Calculations on a Zn atom (bonded to 5 O; to 4 O without the defect; 3.19 Å from the defect) at an O vacancy holding one H (charge +1; as H on metal; the missing O was bonded to 1 In, 2 Ga and 1 Zn; nearest metals Zn at 2.0 Å, Ga at 2.2 Å, In at 2.3 Å, Zn at 3.3 Å and Ga at 3.4 Å) in amorphous InGaZnO<sub>4</sub> with r2SCAN (remark: such values missed their lab check; a learned potential made the glass; includes a lasting rearrangement of the glass) yield a C_Q(⁶⁷Zn) of 19.0 MHz and a quadrupolar asymmetry parameter η<sub>Q</sub> of 0.76.

With r2SCAN, we obtain for a Zn atom (bonded to 4 O; 2.06 Å from the defect) at an O vacancy holding one H (charge +1; as H on metal; the missing O was bonded to 4 Zn; nearest metals Zn at 2.1 Å, Zn at 2.3 Å, Zn at 2.4 Å, Zn at 2.6 Å and Zn at 3.3 Å) in amorphous In-Ga-Zn oxide (In:Ga:Zn = 1:1:4) (remark: such values missed their lab check; a learned potential made the glass; includes a lasting rearrangement of the glass) a C_Q(⁶⁷Zn) of 21.4 MHz and a quadrupolar asymmetry parameter η<sub>Q</sub> of 0.82.

With LAK on r2SCAN geometries, we obtain for a Zn atom (bonded to 4 O at 1.94 to 2.10 Å) in amorphous phase of In-Ga-Zn-O with 3:1:2 cation stoichiometry (defect-free, quenched sample 4) (remark: such values missed their lab check; a learned potential made the glass) a C_Q(⁶⁷Zn) of 16.4 MHz.

Calculations on a Zn atom (with a share of the trapped electrons; neighbours O at 1.97, 2.04 and 2.05 Å; nearest metal In at 2.73 Å; 5.01 Å from the defect) at interstitial H (charge -1; as a hydroxyl; nearest metals Zn at 2.3 Å, In at 2.6 Å, In at 2.8 Å, Zn at 2.9 Å and In at 2.9 Å) in amorphous phase of In-Ga-Zn-O with 5:1:6 cation stoichiometry with HSE06 on r2SCAN geometries (remark: such values missed their lab check; a learned potential made the glass; it may ionize in a larger cell; metals trap two of the electrons, and in HSE06 such forms are almost never as stable as charge +1; the sign means little, as η is near 1) yield a C_Q(⁶⁷Zn) of -10.4 MHz and a quadrupolar asymmetry parameter η<sub>Q</sub> of 0.91.

With r2SCAN with semicore states, we obtain for a Zn atom (bonded to 4 O at 1.92 to 2.03 Å) in amorphous oxide of In and Zn in the atomic ratio 1:3 (defect-free, quenched sample 1) (remark: such values missed their lab check; a learned potential made the glass) a C_Q(⁶⁷Zn) of -15.0 MHz.

With HSE06 on r2SCAN geometries, we obtain for a Zn atom (bonded to 3 O and 1 H; to 4 O without the defect; 1.71 Å from the defect) at an O vacancy holding one H (charge +1; as H on metal; the missing O was bonded to 1 In, 1 Ga and 2 Zn; nearest metals Zn at 1.8 Å, Zn at 2.1 Å, In at 2.5 Å, Ga at 2.9 Å and Zn at 3.4 Å) in amorphous phase of In-Ga-Zn-O with 4:2:3 cation stoichiometry (remark: such values missed their lab check; a learned potential made the glass) a C_Q(⁶⁷Zn) of 28.9 MHz.

Calculations on a Zn atom (bonded to 4 O at 1.92 to 2.02 Å) in amorphous phase of In-Ga-Zn-O with 1:3:2 cation stoichiometry (defect-free, quenched sample 3) with HSE06 on r2SCAN geometries (remark: such values missed their lab check; a learned potential made the glass; the sign means little, as η is near 1) yield a C_Q(⁶⁷Zn) of -14.9 MHz.

With LAK on r2SCAN geometries, we obtain for a Zn atom (bonded to 4 O; 3.12 Å from the defect) at an O vacancy holding two H (charge 0; as two H on metals; the missing O was bonded to 2 Ga and 1 Zn; nearest metals Ga at 1.8 Å, Zn at 1.9 Å, Ga at 2.2 Å, Zn at 3.2 Å and Ga at 3.2 Å) in amorphous Ga-Zn oxide (Ga:Zn = 1:1) (remark: such values missed their lab check; a learned potential made the glass; the sign means little, as η is near 1) a C_Q(⁶⁷Zn) of 22.6 MHz.